Simulation summary

DFT-PBEsol predicts that a (010)-oriented surface of VCr3B3C [Amm2, orthorhombic] (4.4 Å film) (remark: doubtful) has a γ_surf of 4.12 J/m^2. DFT-PBE predicts that Ba6N2BiSb [P-6m2, hexagonal] (remark: doubtful) has a CBM effective mass of 0.36 m_0.